Calculated properties

Within HSE06 hybrid DFT, the (100) surface of LaPdZnGe2 (I-4m2) (6.3 Å film) is found to have a calculated band gap of 0.00 eV.